## BaSrHf₂Pd₄Bi₄ [R3m]
PET-OMat-S (machine-learned potential) results
mean atomic volume: 27.2 Å³ per atom

## L10 AuAg [P4/mmm]
PET-OMat-S (machine-learned potential) results
mean atomic volume: 17.8 Å³ per atom

## InGaPSb [Pmm2], -2.4% biaxial strain in the (001) plane
PBE results
mean atomic volume: 27.3 Å³ per atom

## KHgCl3 [Pm-3m], at 1 GPa
RPBE results
mean atomic volume: 31.0 Å³ per atom